| Formula | Symmetry | Case | Theory | Remark | Result |
|---|---|---|---|---|---|
| KNbS$_3$ | R3m | - | r2SCAN | - | hole effective mass (harmonic mean over directions) 0.664 m_e |
| InLiH2F2 | R3m | - | RPBE | - | hole effective mass (harmonic mean over directions) 0.863 m_e |
| GaAl$_2$BN$_4$ | P1 | - | PBEsol | doubtful: the cells may differ in a second way, such as a distortion that only some of them made, so their differences needn't come from the stated change | hole effective mass (harmonic mean over directions) 2.111 m_e |
| YLu2ScO6 | R3 | +0.5% biaxial strain in the (11-20) plane | PBEsol | doubtful | hole effective mass (harmonic mean over directions) 1.210 m_e |
| GeSiC$_2$ | P3m1 | - | r2SCAN | - | hole effective mass (harmonic mean over directions) 0.536 m_e |
| Y2HfSiO7 | Cm | - | PBEsol | doubtful | hole effective mass (harmonic mean over directions) 1.640 m_e |
| HSe | P4$_1$2$_1$2 | - | LDA | - | hole effective mass (harmonic mean over directions) 1.606 m_e; G$_H$ 12.72 GPa; E$_{VRH}$ 31.77 GPa; C11 34.82 GPa; C12 14.27 GPa |
| SnTiSe$_4$ | I-4 | - | r2SCAN | - | hole effective mass (harmonic mean over directions) 0.680 m_e |
| Zr3Ge3N8 | R3 | - | LDA | doubtful | hole effective mass (harmonic mean over directions) 2.000 m_e |
| Ga$_3$Al$_5$N$_8$ | Cm | -1.5% (001) biaxial strain, out-of-plane dimension fixed | PBE | - | hole effective mass (harmonic mean over directions) 0.658 m_e |
| ZrSn$_3$C$_4$ | P-43m | uniaxial strain ε = +0.5% along [001] | LDA | doubtful | hole effective mass (harmonic mean over directions) 0.709 m_e |
| Ba$_3$HfTi$_2$O$_9$ | Pmm2 | (100) plane strained biaxially by -2.4% | PBE | doubtful | hole effective mass (harmonic mean over directions) 1.274 m_e |
| Mg$_2$Zn$_2$S$_3$Se | P3m1 | - | BLYP+D3 | - | hole effective mass (harmonic mean over directions) 0.626 m_e |
| InAlN$_2$ | Pm | - | PBEsol | - | hole effective mass (harmonic mean over directions) 0.748 m_e |
| SnSiO$_4$ | P2 | - | r2SCAN | - | hole effective mass (harmonic mean over directions) 5.366 m_e |
| Pb$_2$SnTiO$_6$ | Amm2 | - | PBEsol | doubtful | hole effective mass (harmonic mean over directions) 0.615 m_e |